Simulation summary

compound & space group & functional & result \\
\hline
NaPuO(AsO4) & C2/c & r2SCAN meta-GGA & electron DOS effective mass 8.6 m0; effective conduction band density of states (300 K) 6.3e+20 cm^-3; energy offset of the next same-spin conduction band 0.17 eV; energy separation to the opposite-spin conduction band minimum 1.36 eV; valence-band hole effective mass 5.8 m0; hole DOS mass m_dh 10 m0 \\
Bi2(CO3)3 & I213 & r2SCAN meta-GGA & electron DOS effective mass 3.9 m0; effective conduction band density of states (300 K) 1.9e+20 cm^-3; spacing of the two lowest CBs 0.00 eV; valence-band hole effective mass 2.1 m0; hole DOS mass m_dh 2.2 m0; valence-band effective DOS at room temperature 8.1e+19 cm^-3 \\
KAgThS₃ (potassium silver thorium sulfide) & #63 & r²SCAN+rVV10 & electron DOS effective mass 1.5 m0; effective conduction band density of states (300 K) 4.5e+19 cm^-3; spacing of the two lowest CBs 0.00 eV; valence-band hole effective mass 2.5 m0; hole DOS mass m_dh 4.4 m0; valence-band effective DOS at room temperature 2.3e+20 cm^-3 \\
C₁₆H₁₀Se₄ & #14 & r²SCAN+rVV10 & electron DOS effective mass 2.4 m0; effective conduction band density of states (300 K) 9.1e+19 cm^-3; spacing of the two lowest CBs 0.08 eV; valence-band hole effective mass 7.3 m0; hole DOS mass m_dh 10 m0; valence-band effective DOS at room temperature 8.2e+20 cm^-3 \\
NaInSnSe4 & I-4 & r²SCAN+rVV10 & electron DOS effective mass 0.30 m0; effective conduction band density of states (300 K) 4.1e+18 cm^-3; spacing of the two lowest CBs 1.26 eV; valence-band hole effective mass 1.9 m0; hole DOS mass m_dh 2.3 m0; valence-band effective DOS at room temperature 8.6e+19 cm^-3 \\
InSnAsSe & P3m1 & r²SCAN+rVV10 & electron DOS effective mass 0.15 m0; effective conduction band density of states (300 K) 1.5e+18 cm^-3; spacing of the two lowest CBs 1.19 eV; valence-band hole effective mass 0.22 m0; hole DOS mass m_dh 0.90 m0; valence-band effective DOS at room temperature 2.2e+19 cm^-3 \\
CsBePuS₃ (cesium beryllium plutonium sulfide) & #11 & r²SCAN+rVV10 & electron DOS effective mass 14 m0; effective conduction band density of states (300 K) 1.3e+21 cm^-3; energy offset of the next same-spin conduction band 0.00 eV; energy separation to the opposite-spin conduction band minimum 1.04 eV; valence-band hole effective mass 5.8 m0; hole DOS mass m_dh 6.5 m0 \\
Tm₆ReO₁₂ (thulium rhenium oxide) & #148 & r2SCAN meta-GGA & electron DOS effective mass 4.8 m0; effective conduction band density of states (300 K) 2.6e+20 cm^-3; energy offset of the next same-spin conduction band 0.00 eV; energy separation to the opposite-spin conduction band minimum 0.33 eV; valence-band hole effective mass 9.5 m0; hole DOS mass m_dh 12 m0 \\
BaThN₂ (barium thorium nitride) & #194 & r2SCAN meta-GGA & electron DOS effective mass 0.98 m0; effective conduction band density of states (300 K) 2.4e+19 cm^-3; spacing of the two lowest CBs 0.98 eV; valence-band hole effective mass 0.76 m0; hole DOS mass m_dh 1.2 m0; valence-band effective DOS at room temperature 3.1e+19 cm^-3 \\
RbIO₃ & #31 & r2SCAN meta-GGA & electron DOS effective mass 0.60 m0; effective conduction band density of states (300 K) 1.2e+19 cm^-3; spacing of the two lowest CBs 0.36 eV; valence-band hole effective mass 0.84 m0; hole DOS mass m_dh 0.81 m0; valence-band effective DOS at room temperature 1.8e+19 cm^-3 \\
Pa₃UN₇ (protactinium uranium nitride) & #63 & r2SCAN meta-GGA & electron DOS effective mass 13 m0; effective conduction band density of states (300 K) 1.2e+21 cm^-3; spacing of the two lowest CBs 0.00 eV; valence-band hole effective mass 1.8 m0; hole DOS mass m_dh 2.7 m0; valence-band effective DOS at room temperature 1.1e+20 cm^-3 \\
Cu₁₀Mn₂Fe₃Sn₅S₂₀ & #23 & r2SCAN meta-GGA & electron DOS effective mass 2.3 m0; effective conduction band density of states (300 K) 8.7e+19 cm^-3; energy offset of the next same-spin conduction band 0.00 eV; valence-band hole effective mass 5.2 m0; hole DOS mass m_dh 5.0 m0; valence-band effective DOS at room temperature 2.8e+20 cm^-3 \\
C₁₀H₁₁Br₂CuNO₅S & #2 & r²SCAN+rVV10 & electron DOS effective mass 14 m0; effective conduction band density of states (300 K) 1.3e+21 cm^-3; energy offset of the next same-spin conduction band 0.00 eV; energy separation to the opposite-spin conduction band minimum 1.03 eV; valence-band hole effective mass 9.6 m0; hole DOS mass m_dh 3.5 m0 \\
ordered Cs₁.₅Rb₀.₅ZnGe & #6 & r2SCAN meta-GGA & electron DOS effective mass 0.71 m0; effective conduction band density of states (300 K) 1.5e+19 cm^-3; spacing of the two lowest CBs 0.22 eV; valence-band hole effective mass 0.99 m0; hole DOS mass m_dh 1.1 m0; valence-band effective DOS at room temperature 2.9e+19 cm^-3 \\
CeAl2PuO6 & C2 & r²SCAN+U & electron DOS effective mass 6.1 m0; effective conduction band density of states (300 K) 3.8e+20 cm^-3; energy offset of the next same-spin conduction band 0.02 eV; energy separation to the opposite-spin conduction band minimum 1.28 eV; valence-band hole effective mass 4.0 m0; hole DOS mass m_dh 2.8 m0 \\
Rb₃Ba₂UTe₆ (rubidium barium uranium telluride) & #12 & r²SCAN+rVV10 & electron DOS effective mass 7.5 m0; effective conduction band density of states (300 K) 5.1e+20 cm^-3; energy offset of the next same-spin conduction band 0.00 eV; valence-band hole effective mass 2.1 m0; hole DOS mass m_dh 4.2 m0; valence-band effective DOS at room temperature 2.2e+20 cm^-3 \\